Relaxed structures from a DFT study of these cases:
- MoCl5 adsorbed on a full inhibitor layer of benzoic acid (bound by PhCOOH + OH* → C7H5O2* + H2O; 3.4 per nm²) on amorphous SiO2 with 4.1 OH per nm²
- the reaction [C7H5O2]* + MoCl5 → Cl* + [C7H5O2]MoCl4 at a full inhibitor layer of benzoic acid (bound by PhCOOH + OH* → C7H5O2* + H2O; 3.4 per nm²) on amorphous SiO2 with 4.1 OH per nm²
- the reaction O-H* + MoCl5 → O-MoCl4* + HCl at a full inhibitor layer of benzoic acid (bound by PhCOOH + OH* → C7H5O2* + H2O; 3.4 per nm²) on amorphous SiO2 with 4.1 OH per nm²
- MoCl5 adsorbed on a full inhibitor layer of benzoic acid (bound by PhCOOH + OH* → C7H5O2* + H2O; 3.4 per nm²), less one molecule per cell, on amorphous SiO2 with 4.1 OH per nm²
- the reaction O-H* + MoCl5 → O-MoCl4* + HCl at a full inhibitor layer of benzoic acid (bound by PhCOOH + OH* → C7H5O2* + H2O; 3.4 per nm²), less one molecule per cell, on amorphous SiO2 with 4.1 OH per nm²
- the reaction [C7H5O2]* + MoCl5 → Cl* + [C7H5O2]MoCl4 at a full inhibitor layer of benzoic acid (bound by PhCOOH + OH* → C7H5O2* + H2O; 3.4 per nm²), less one molecule per cell, on amorphous SiO2 with 4.1 OH per nm²

They can include metastable forms and reference structures, such as a clean host or a free molecule. Learned potentials proposed many of the starting structures, and made any amorphous part.

A slab (C35Cl5H32MoO65Si29, net moment 1 μB), relaxed in r2SCAN+rVV10 with the first 34 atoms held:
167
Lattice="12.0481 0 0 -0.1842 12.0409 0 0 0 30" pbc="T T F"
H 6.495 8.504 6
H 1.397 2.37 6.221
H 5.891 4.253 6.189
H 11.44 11.547 6.236
O 0.269 11.591 6.618
O 0.771 2.226 6.933
O 8.161 3.645 7.092
H 10.633 4.226 7.212
Si 6.606 3.958 7.436
Si 6.571 8.685 7.449
Si 0.771 0.764 7.654
O 7.192 10.182 7.744
H 2.94 4.14 7.884
Si 9.444 3.98 8.027
O 5.941 2.668 8.148
O 7.549 7.546 8.092
O 5.076 8.57 8.086
O 2.237 0.405 8.21
O 6.488 5.182 8.481
O 9.145 0.083 8.704
O 11.695 0.874 8.784
O 9.067 5.368 8.81
O 3.884 10.753 8.875
O 9.703 2.679 8.951
Si 7.654 6.183 8.968
Si 7.948 10.878 9.001
Si 3.326 0.06 9.346
Si 10.2 1.178 9.301
Si 4.285 9.267 9.312
O 8.806 9.659 9.647
O 2.968 8.441 9.835
O 6.863 11.426 10.101
O 5.329 9.28 10.562
O 2.308 11.819 10.685
Si 3.001 4.296 9.321
O 2.98 5.889 9.47
O 4.474 1.165 9.666
Si 5.36 2.525 9.681
O 4.371 3.754 9.979
O 1.778 3.565 10.095
O 7.331 6.444 10.531
Si 2.83 7.025 10.578
O 10.297 1.074 10.909
O 6.491 2.65 10.867
Si 9.23 9.479 11.199
O 1.372 6.823 11.265
O 10.716 10.032 11.42
O 11.705 3.249 11.502
Si 1.276 3.32 11.618
O 4.13 7.025 11.569
O 9.013 3.176 11.731
O 9.022 7.974 11.737
Si 7.124 11.461 11.714
Si 10.422 2.366 11.892
Si 4.957 8.395 11.906
Si 7.663 7.104 11.958
Si 2.01 0.324 12.121
O 7.837 0.873 12.143
Si 7.583 2.468 12.062
O 8.266 10.408 12.084
O 1.951 1.946 12.183
O 0.317 11.869 12.346
O 1.635 4.602 12.549
O 6.421 8.023 12.481
Si 1.128 6.13 12.726
Si 11.412 10.647 12.738
O 3.93 9.245 12.825
O 5.94 11.084 12.757
O 7.931 6.009 13.119
O 2.761 11.658 13.248
O 11.646 6.152 13.32
O 0.219 9.393 13.273
O 10.663 1.873 13.405
O 7.304 2.866 13.631
O 1.902 7.23 13.66
O 10.344 11.275 13.812
Si 3.345 10.29 13.909
Cl 4.219 3.431 13.99
H 4.561 4.676 14.13
Si 1.125 8.518 14.279
Si 5.955 11.238 14.386
Si 10.314 0.718 14.464
O 5.255 6.315 14.454
O 6.247 0.756 14.694
Si 8.168 6.242 14.703
Si 11.188 6.597 14.823
O 2.231 9.549 14.832
Si 7.402 1.842 14.89
O 9.623 6.944 14.857
O 4.55 10.667 14.902
O 8.823 1.047 15.001
O 7.236 10.41 15.084
O 1.479 4.96 15.332
C 5.728 6.997 15.341
O 0.046 7.868 15.31
O 7.053 7.285 15.375
O 11.473 0.829 15.635
O 8.085 4.884 15.572
H 3.121 6.796 15.614
H 9.701 9.636 15.576
H 1.843 0.255 15.804
O 11.444 5.458 15.99
C 0.669 5.032 16.227
O 7.114 2.445 16.431
C 7.219 10.538 16.44
C 3.563 7.298 16.465
C 4.94 7.53 16.467
C 9.577 9.634 16.651
O 4.903 1.981 16.796
C 1.839 0.087 16.874
C 11.402 0.489 16.947
O 6.289 11.107 16.979
H 3.727 11.572 16.979
H 2.874 3.882 17.13
H 11.599 9.065 17.07
C 6.012 1.95 17.221
C 8.357 10.006 17.209
Cl 9.887 3.266 17.333
O 10.347 0.372 17.521
Mo 8.031 4.514 17.481
C 10.637 9.312 17.491
C 2.811 11.73 17.531
C 0.654 0.247 17.594
C 0.979 4.757 17.639
Cl 5.797 4.845 17.587
H 1.729 7.504 17.555
C 2.8 7.673 17.557
C 5.547 8.104 17.583
H 6.619 8.226 17.6
C 2.222 4.193 17.94
Cl 8.828 6.557 17.949
H 8.467 1.082 18.107
H 11.228 5.634 18.421
C 6.415 1.531 18.568
C 8.195 9.993 18.6
C 0.129 5.176 18.665
C 3.407 8.249 18.668
C 4.782 8.458 18.682
C 7.709 1.126 18.875
C 10.473 9.306 18.87
C 2.792 11.533 18.906
C 0.646 0.063 18.981
H 7.239 10.29 19.008
H 4.419 1.809 19.281
C 2.608 4.065 19.264
C 9.241 9.628 19.427
H 3.699 11.219 19.407
H 11.761 0.193 19.514
H 3.586 3.67 19.504
H 2.806 8.528 19.526
H 11.311 9.048 19.507
C 5.428 1.533 19.555
H 5.26 8.888 19.555
C 1.624 11.741 19.636
Cl 8.014 4.173 19.802
C 0.517 5.029 19.988
C 8.023 0.756 20.174
C 1.759 4.479 20.286
H 9.034 0.442 20.402
H 9.1 9.607 20.501
H 1.62 11.603 20.712
H 11.901 5.352 20.781
C 5.749 1.175 20.853
C 7.051 0.792 21.166
H 2.072 4.379 21.319
H 4.986 1.194 21.623
H 7.304 0.52 22.184

A slab (C35Cl4H31MoO65Si29, net moment 1 μB), relaxed in r2SCAN+rVV10 with the first 34 atoms held:
165
Lattice="12.0481 0 0 -0.1842 12.0409 0 0 0 30" pbc="T T F"
H 6.495 8.504 6
H 1.397 2.37 6.221
H 5.891 4.253 6.189
H 11.44 11.547 6.236
O 0.269 11.591 6.618
O 0.771 2.226 6.933
O 8.161 3.645 7.092
H 10.633 4.226 7.212
Si 6.606 3.958 7.436
Si 6.571 8.685 7.449
Si 0.771 0.764 7.654
O 7.192 10.182 7.744
H 2.94 4.14 7.884
Si 9.444 3.98 8.027
O 5.941 2.668 8.148
O 7.549 7.546 8.092
O 5.076 8.57 8.086
O 2.237 0.405 8.21
O 6.488 5.182 8.481
O 9.145 0.083 8.704
O 11.695 0.874 8.784
O 9.067 5.368 8.81
O 3.884 10.753 8.875
O 9.703 2.679 8.951
Si 7.654 6.183 8.968
Si 7.948 10.878 9.001
Si 3.326 0.06 9.346
Si 10.2 1.178 9.301
Si 4.285 9.267 9.312
O 8.806 9.659 9.647
O 2.968 8.441 9.835
O 6.863 11.426 10.101
O 5.329 9.28 10.562
O 2.308 11.819 10.685
Si 3.001 4.299 9.321
O 2.99 5.892 9.458
O 4.473 1.166 9.666
Si 5.357 2.525 9.674
O 4.37 3.752 9.982
O 1.784 3.573 10.109
O 7.337 6.443 10.531
Si 2.841 7.021 10.575
O 6.497 2.652 10.848
O 10.304 1.086 10.91
Si 9.234 9.482 11.199
O 1.391 6.793 11.272
O 10.718 10.042 11.424
O 11.722 3.256 11.524
Si 1.294 3.317 11.634
O 4.143 7.02 11.559
O 9.017 3.178 11.75
O 9.029 7.977 11.734
Si 7.126 11.462 11.713
Si 10.431 2.373 11.9
Si 4.966 8.389 11.906
Si 7.579 2.473 12.048
Si 7.672 7.102 11.96
Si 2.02 0.318 12.127
O 7.837 0.879 12.138
O 8.27 10.413 12.083
O 1.978 1.945 12.194
O 0.327 11.868 12.363
O 6.43 8.022 12.479
O 1.691 4.583 12.577
Si 1.162 6.112 12.742
Si 11.409 10.652 12.75
O 3.936 9.234 12.827
O 5.94 11.084 12.753
O 7.952 6.009 13.117
O 2.777 11.649 13.245
O 11.682 6.112 13.338
O 0.201 9.39 13.294
O 10.675 1.877 13.411
O 7.218 2.881 13.596
O 1.915 7.231 13.665
O 10.333 11.288 13.812
Si 3.353 10.279 13.911
Si 1.125 8.513 14.286
Si 5.953 11.242 14.383
Si 10.291 0.729 14.466
O 5.274 6.282 14.478
O 6.218 0.766 14.672
Si 8.176 6.249 14.703
Si 11.21 6.568 14.836
O 2.229 9.55 14.831
Si 7.366 1.862 14.86
O 9.649 6.922 14.856
O 4.556 10.656 14.905
O 8.792 1.083 14.967
O 7.247 10.437 15.078
C 5.74 6.994 15.332
O 0.063 7.845 15.319
O 1.511 4.885 15.399
O 7.076 7.304 15.362
O 8.091 4.893 15.582
H 3.142 6.8 15.626
H 9.697 9.632 15.567
O 11.414 0.835 15.665
H 1.761 0.265 15.817
O 11.471 5.437 16.006
C 0.694 5.02 16.28
O 7.067 2.484 16.385
C 7.231 10.574 16.433
C 3.582 7.323 16.465
C 4.958 7.554 16.456
O 4.822 2.151 16.611
C 9.581 9.65 16.642
C 1.769 0.104 16.888
C 11.335 0.509 16.981
O 6.304 11.151 16.967
H 3.663 11.605 16.971
C 5.902 2.066 17.106
H 11.597 9.06 17.058
C 8.368 10.042 17.203
Cl 9.865 3.272 17.34
H 2.924 4.02 17.305
Mo 8.033 4.554 17.493
C 10.642 9.327 17.481
C 2.751 11.759 17.533
C 0.591 0.264 17.62
O 10.279 0.413 17.557
Cl 5.811 4.91 17.632
H 1.752 7.551 17.558
C 2.822 7.72 17.552
C 5.568 8.149 17.56
H 6.64 8.27 17.57
C 0.982 4.838 17.714
Cl 8.834 6.593 17.951
H 8.268 1.098 18.13
C 2.24 4.349 18.079
H 11.178 5.68 18.402
C 6.212 1.644 18.478
C 8.213 10.047 18.594
C 0.091 5.281 18.693
C 3.433 8.316 18.651
C 4.807 8.523 18.656
C 7.47 1.182 18.854
C 10.486 9.341 18.861
C 2.746 11.564 18.908
C 0.598 0.087 19.007
H 7.261 10.354 19.003
H 4.202 2.043 19.086
C 5.18 1.716 19.413
C 2.6 4.326 19.417
C 9.26 9.682 19.42
H 3.66 11.259 19.402
H 11.719 0.218 19.55
H 2.835 8.609 19.506
H 5.289 8.968 19.519
H 11.325 9.081 19.496
C 1.585 11.769 19.65
H 3.589 3.994 19.705
Cl 8.048 4.194 19.815
C 0.451 5.235 20.031
C 7.696 0.81 20.171
C 1.709 4.765 20.392
H 8.677 0.453 20.457
H 9.125 9.674 20.495
C 5.417 1.364 20.731
H 1.594 11.633 20.726
H 11.801 5.575 20.787
C 6.678 0.912 21.112
H 2.002 4.749 21.435
H 4.619 1.436 21.461
H 6.866 0.642 22.144

A slab (C35H32O65Si29), relaxed in r2SCAN+rVV10 with the first 34 atoms held:
161
Lattice="12.0481 0 0 -0.1842 12.0409 0 0 0 30" pbc="T T F"
H 6.495 8.504 6
H 1.397 2.37 6.221
H 5.891 4.253 6.189
H 11.44 11.547 6.236
O 0.269 11.591 6.618
O 0.771 2.226 6.933
O 8.161 3.645 7.092
H 10.633 4.226 7.212
Si 6.606 3.958 7.436
Si 6.571 8.685 7.449
Si 0.771 0.764 7.654
O 7.192 10.182 7.744
H 2.94 4.14 7.884
Si 9.444 3.98 8.027
O 5.941 2.668 8.148
O 7.549 7.546 8.092
O 5.076 8.57 8.086
O 2.237 0.405 8.21
O 6.488 5.182 8.481
O 9.145 0.083 8.704
O 11.695 0.874 8.784
O 9.067 5.368 8.81
O 3.884 10.753 8.875
O 9.703 2.679 8.951
Si 7.654 6.183 8.968
Si 7.948 10.878 9.001
Si 3.326 0.06 9.346
Si 10.2 1.178 9.301
Si 4.285 9.267 9.312
O 8.806 9.659 9.647
O 2.968 8.441 9.835
O 6.863 11.426 10.101
O 5.329 9.28 10.562
O 2.308 11.819 10.685
Si 2.997 4.298 9.326
O 3.019 5.892 9.463
O 4.474 1.159 9.665
Si 5.351 2.522 9.659
O 4.355 3.736 9.987
O 1.775 3.599 10.136
O 7.296 6.485 10.505
Si 2.873 7.024 10.573
O 6.521 2.672 10.78
O 10.318 1.073 10.905
Si 9.227 9.477 11.201
O 1.426 6.807 11.271
O 10.725 9.986 11.434
O 11.72 3.242 11.565
O 4.15 7.041 11.581
O 9.037 3.15 11.746
Si 1.286 3.311 11.655
O 9.021 7.973 11.728
Si 7.117 11.464 11.728
Si 10.44 2.333 11.931
Si 7.678 7.087 11.945
Si 4.988 8.4 11.931
Si 7.579 2.475 11.982
Si 1.99 0.297 12.12
O 7.841 0.888 12.074
O 8.26 10.407 12.088
O 1.967 1.93 12.213
O 0.302 11.835 12.311
O 6.436 7.978 12.521
O 1.678 4.576 12.62
Si 1.167 6.122 12.715
Si 11.446 10.586 12.744
O 5.973 11.152 12.849
O 3.994 9.25 12.891
O 8.041 5.902 12.957
O 11.676 6.176 13.244
O 0.302 9.35 13.258
O 2.709 11.606 13.25
O 10.73 1.757 13.407
O 7.094 2.873 13.488
O 1.92 7.149 13.743
O 10.404 11.185 13.847
Si 3.327 10.275 13.955
O 5.507 5.654 14.319
Si 1.127 8.465 14.327
Si 10.246 0.62 14.439
O 9.349 4.151 14.398
Si 8.591 5.566 14.422
Si 5.878 11.353 14.478
O 8.693 0.96 14.738
O 6.116 0.89 14.778
Si 7.372 1.892 14.756
Si 11.283 6.492 14.805
H 3.043 1.816 14.856
H 1.112 3.375 14.869
O 9.692 6.686 14.891
O 2.253 9.475 14.886
O 4.456 10.794 14.963
H 9.599 3.771 15.274
O 0.016 7.829 15.333
O 7.001 10.451 15.314
C 6.056 5.844 15.371
H 3.712 7.004 15.44
O 7.401 5.657 15.555
C 2.882 2.481 15.696
C 1.809 3.359 15.696
O 11.835 5.203 15.653
O 11.122 0.9 15.832
H 8.64 8.611 15.888
O 7.329 2.679 16.212
C 4.13 6.932 16.436
C 5.377 6.325 16.594
C 6.886 10.572 16.674
O 9.696 11.315 16.7
H 4.592 1.76 16.758
C 3.76 2.454 16.774
O 9.455 3.175 16.774
C 1.606 4.211 16.785
C 0.471 5.153 16.833
C 10.662 0.183 16.886
C 8.456 8.624 16.953
C 8.308 2.922 17.1
O 6.243 11.478 17.159
H 9.868 7.065 17.405
H 2.498 7.92 17.421
H 0.209 2.288 17.535
C 3.459 7.432 17.541
C 7.565 9.549 17.488
O 0.147 5.813 17.789
C 9.148 7.769 17.8
C 3.566 3.309 17.857
C 2.491 4.182 17.866
C 5.941 6.198 17.863
H 6.914 5.739 17.978
C 11.117 0.611 18.218
H 6.181 1.63 18.202
C 11.915 1.737 18.399
C 7.9 2.876 18.513
H 4.26 3.303 18.688
H 2.328 4.864 18.691
C 4.015 7.292 18.809
C 6.774 2.167 18.928
C 7.347 9.597 18.867
C 5.247 6.666 18.97
H 9.598 4.049 19.099
C 8.94 7.825 19.174
H 9.851 11.055 19.152
H 6.65 10.328 19.258
C 10.473 11.926 19.32
C 8.717 3.521 19.446
C 0.198 2.146 19.682
H 3.484 7.673 19.674
C 8.029 8.732 19.707
H 0.81 3.03 19.821
H 9.496 7.16 19.825
H 5.681 6.559 19.958
C 6.465 2.108 20.28
C 10.995 0.296 20.599
H 5.602 1.542 20.609
C 11.786 1.428 20.781
C 8.389 3.475 20.79
H 7.859 8.772 20.778
C 7.264 2.769 21.207
H 9.014 3.982 21.515
H 10.456 11.777 21.457
H -0.006 1.752 21.783
H 7.015 2.726 22.261

A slab (C35Cl5H32MoO65Si29, net moment 1 μB), relaxed in r2SCAN+rVV10 with the first 34 atoms held:
167
Lattice="12.0481 0 0 -0.1842 12.0409 0 0 0 30" pbc="T T F"
H 6.495 8.504 6
H 1.397 2.37 6.221
H 5.891 4.253 6.189
H 11.44 11.547 6.236
O 0.269 11.591 6.618
O 0.771 2.226 6.933
O 8.161 3.645 7.092
H 10.633 4.226 7.212
Si 6.606 3.958 7.436
Si 6.571 8.685 7.449
Si 0.771 0.764 7.654
O 7.192 10.182 7.744
H 2.94 4.14 7.884
Si 9.444 3.98 8.027
O 5.941 2.668 8.148
O 7.549 7.546 8.092
O 5.076 8.57 8.086
O 2.237 0.405 8.21
O 6.488 5.182 8.481
O 9.145 0.083 8.704
O 11.695 0.874 8.784
O 9.067 5.368 8.81
O 3.884 10.753 8.875
O 9.703 2.679 8.951
Si 7.654 6.183 8.968
Si 7.948 10.878 9.001
Si 3.326 0.06 9.346
Si 10.2 1.178 9.301
Si 4.285 9.267 9.312
O 8.806 9.659 9.647
O 2.968 8.441 9.835
O 6.863 11.426 10.101
O 5.329 9.28 10.562
O 2.308 11.819 10.685
Si 3.009 4.302 9.326
O 3.052 5.897 9.441
O 4.473 1.158 9.661
Si 5.351 2.516 9.654
O 4.364 3.734 9.99
O 1.788 3.622 10.151
O 7.314 6.463 10.517
Si 2.884 7.017 10.56
O 6.532 2.643 10.759
O 10.328 1.088 10.904
O 1.432 6.777 11.241
Si 9.223 9.474 11.204
O 10.716 9.995 11.458
O 11.725 3.265 11.555
O 4.155 7.034 11.575
O 9.033 3.18 11.722
Si 1.292 3.32 11.666
O 9.028 7.968 11.725
Si 7.123 11.474 11.723
Si 10.436 2.367 11.905
Si 4.994 8.393 11.927
Si 7.59 2.473 11.961
Si 7.69 7.077 11.957
Si 1.992 0.293 12.128
O 7.885 0.888 12.077
O 8.235 10.388 12.086
O 1.959 1.928 12.209
O 0.304 11.829 12.357
O 6.438 7.964 12.519
O 1.682 4.577 12.646
Si 1.176 6.131 12.702
Si 11.408 10.605 12.782
O 5.957 11.195 12.825
O 4.007 9.249 12.882
O 8.064 5.924 13.006
O 11.686 6.197 13.231
O 2.73 11.606 13.245
O 10.681 1.815 13.395
O 7.076 2.885 13.443
O 0.22 9.37 13.365
O 1.93 7.184 13.699
O 10.302 11.237 13.817
Si 3.346 10.274 13.947
Si 1.138 8.466 14.35
Si 10.211 0.683 14.429
O 5.487 5.559 14.505
Si 8.58 5.641 14.499
Si 5.882 11.392 14.455
O 9.219 4.162 14.558
O 6.102 0.922 14.766
O 8.682 1.05 14.831
Si 7.332 1.961 14.754
Si 11.328 6.459 14.81
O 9.749 6.693 14.941
O 2.271 9.483 14.878
O 4.488 10.778 14.954
H 1.758 3.642 15.13
O 7.084 10.548 15.246
O 0.085 7.767 15.377
H 9.439 3.822 15.456
O 11.938 5.109 15.529
C 6.059 5.797 15.537
H 3.299 1.773 15.641
O 7.417 5.897 15.627
H 9.321 9.383 15.829
H 3.495 5.478 16.043
Cl 11.356 0.805 16.093
O 7.143 2.833 16.135
C 1.758 3.193 16.115
C 2.618 2.14 16.401
C 6.997 10.648 16.61
C 5.409 5.994 16.847
C 0 4.824 16.852
C 4.036 5.755 16.94
C 9.058 9.219 16.867
O 9.175 3.236 17.01
C 0.895 3.677 17.101
O 6.223 11.426 17.127
C 7.974 3.098 17.161
H 10.816 8.07 17.326
C 7.885 9.769 17.384
C 2.599 1.552 17.662
O 11.471 5.465 17.697
C 9.889 8.48 17.701
H 5.413 2.432 17.794
H 3.262 0.722 17.883
H 7.195 6.569 17.898
C 6.134 6.369 17.98
Cl 3.37 9.515 18.14
C 3.402 5.853 18.167
H 2.341 5.659 18.253
C 0.888 3.094 18.37
H 10.809 11.765 18.36
H 8.695 0.648 18.467
C 7.3 3.222 18.46
C 1.73 2.027 18.643
C 5.971 2.829 18.632
C 7.54 9.559 18.725
C 9.535 8.258 19.027
H 0.21 3.483 19.12
H 6.629 10.007 19.103
C 5.489 6.477 19.203
C 4.131 6.202 19.3
O 0.837 10.766 19.256
C 10.297 11.862 19.305
C 9.199 0.332 19.372
H 9.061 4.034 19.37
C 8.033 3.733 19.535
C 8.355 8.791 19.538
H 1.719 1.561 19.621
H 10.189 7.666 19.656
C 5.379 2.947 19.881
Cl 1.123 7.787 19.859
H 4.348 2.647 20.015
H 6.051 6.766 20.084
Mo 2.41 9.698 20.133
H 3.629 6.272 20.257
C 0.21 10.862 20.37
C 10.932 11.433 20.473
C 8.547 0.413 20.599
H 7.535 0.801 20.643
H 8.081 8.622 20.573
Cl 3.514 11.695 20.612
C 7.433 3.855 20.776
C 6.108 3.46 20.949
O 0.853 10.378 21.367
H 7.994 4.257 21.611
C 10.282 11.513 21.71
C 8.996 12.025 21.764
H 5.639 3.559 21.921
Cl 3.453 8.746 21.901
H 10.789 11.168 22.602
H 8.663 0.045 22.714

A slab (C28ClH27O63Si29), relaxed in r2SCAN+rVV10 with the first 34 atoms held:
148
Lattice="12.0481 0 0 -0.1842 12.0409 0 0 0 30" pbc="T T F"
H 6.495 8.504 6
H 1.397 2.37 6.221
H 5.891 4.253 6.189
H 11.44 11.547 6.235
O 0.269 11.591 6.618
O 0.771 2.226 6.933
O 8.161 3.645 7.092
H 10.633 4.226 7.212
Si 6.606 3.958 7.436
Si 6.571 8.685 7.449
Si 0.771 0.764 7.654
O 7.192 10.182 7.744
H 2.94 4.14 7.884
Si 9.444 3.98 8.027
O 5.941 2.668 8.148
O 7.549 7.546 8.092
O 5.076 8.57 8.086
O 2.237 0.405 8.21
O 6.488 5.182 8.481
O 9.145 0.083 8.704
O 11.695 0.874 8.784
O 9.067 5.368 8.81
O 3.884 10.753 8.875
O 9.703 2.679 8.951
Si 7.654 6.183 8.968
Si 7.948 10.878 9.001
Si 3.326 0.06 9.346
Si 10.2 1.178 9.301
Si 4.285 9.267 9.312
O 8.806 9.659 9.647
O 2.968 8.441 9.835
O 6.863 11.426 10.101
O 5.329 9.28 10.562
O 2.308 11.819 10.685
Si 3.015 4.298 9.324
O 3.065 5.894 9.437
O 4.474 1.155 9.66
Si 5.354 2.512 9.652
O 4.366 3.728 9.994
O 1.788 3.618 10.141
O 7.316 6.463 10.518
Si 2.881 7.015 10.552
O 6.546 2.638 10.741
O 10.332 1.086 10.906
O 1.416 6.776 11.205
Si 9.217 9.481 11.208
O 10.7 10.021 11.477
O 11.729 3.257 11.555
O 4.143 7.035 11.579
O 9.04 3.179 11.723
Si 1.295 3.317 11.656
O 9.027 7.972 11.726
Si 7.116 11.477 11.723
Si 10.439 2.361 11.915
Si 4.989 8.393 11.926
Si 7.595 2.471 11.952
Si 7.692 7.078 11.956
Si 1.994 0.293 12.131
O 7.891 0.885 12.071
O 8.215 10.378 12.09
O 1.968 1.931 12.206
O 0.306 11.836 12.373
O 6.429 7.949 12.523
O 1.681 4.59 12.622
Si 1.157 6.138 12.668
Si 11.385 10.633 12.806
O 5.943 11.203 12.817
O 4.009 9.246 12.889
O 8.066 5.929 13.011
O 11.668 6.19 13.204
O 2.738 11.605 13.243
O 10.679 1.832 13.414
O 7.059 2.897 13.414
O 0.176 9.385 13.398
O 1.908 7.202 13.656
O 10.287 11.277 13.839
Si 3.348 10.273 13.953
Si 1.122 8.471 14.342
Si 5.871 11.417 14.446
Si 10.183 0.72 14.465
O 5.545 5.246 14.51
Si 8.549 5.649 14.516
O 9.139 4.152 14.602
O 6.064 0.952 14.728
Si 7.289 2 14.747
O 8.647 1.1 14.829
H 1.774 3.699 14.844
Si 11.338 6.428 14.793
O 2.26 9.483 14.869
O 9.76 6.654 14.961
O 4.492 10.779 14.958
H 3.409 1.867 15.109
O 7.101 10.617 15.237
C 6.011 5.891 15.413
O 0.093 7.732 15.37
H 9.39 3.828 15.496
O 11.961 5.072 15.484
H 3.394 5.858 15.61
O 7.361 6.028 15.594
H 9.072 9.101 15.721
C 1.91 3.233 15.81
C 2.823 2.199 15.958
O 7.032 2.885 16.107
Cl 11.266 0.832 16.171
C 3.829 6.479 16.384
C 5.219 6.612 16.431
C 7.094 10.827 16.589
C 0.206 4.794 16.784
C 9.017 9.202 16.798
C 1.173 3.683 16.909
C 7.802 3.333 17.112
O 9.02 3.306 17.069
O 6.299 11.591 17.094
C 2.988 1.59 17.198
H 10.585 7.79 17.204
H 3.7 0.778 17.307
H 1.961 7.029 17.291
C 3.039 7.133 17.316
C 5.815 7.401 17.416
C 8.081 10.062 17.37
H 5.106 3.3 17.506
H 6.893 7.486 17.458
C 9.858 8.466 17.623
O 11.76 5.412 17.696
C 1.353 3.083 18.156
C 7.038 3.912 18.227
C 2.249 2.033 18.294
C 5.645 3.826 18.283
C 3.635 7.931 18.289
C 5.018 8.066 18.337
C 8.009 10.197 18.761
H 0.772 3.441 18.998
H 3.015 8.451 19.011
C 9.768 8.585 19.004
H 8.822 4.67 19.139
H 5.48 8.686 19.095
C 7.744 4.603 19.215
H 7.277 10.88 19.175
H 2.378 1.557 19.259
C 4.962 4.424 19.331
H 3.882 4.364 19.368
H 10.423 7.992 19.631
C 8.847 9.458 19.576
C 5.665 5.113 20.312
C 7.054 5.204 20.254
H 8.783 9.558 20.653
H 7.595 5.752 21.016
H 5.127 5.593 21.122

A molecule (C7Cl4H5MoO2, net moment 1 μB), relaxed in r2SCAN+rVV10:
19
C7Cl4H5MoO2
O 1.233 -1.124 -1.191
C -0.18 -1.098 -1.144
O -0.797 -1.604 -2.026
C -0.698 -0.444 0.063
C -2.082 -0.258 0.145
C -2.625 0.362 1.255
C -1.796 0.791 2.288
C -0.421 0.599 2.212
C 0.133 -0.015 1.1
H -2.705 -0.599 -0.672
H -3.695 0.515 1.319
H -2.224 1.276 3.157
H 0.22 0.929 3.019
H 1.202 -0.174 1.045
Mo 2.557 -0.103 -1.935
Cl 3.391 1.686 -0.861
Cl 0.915 1.232 -2.88
Cl 3.429 -0.511 -3.958
Cl 4.141 -1.462 -0.936
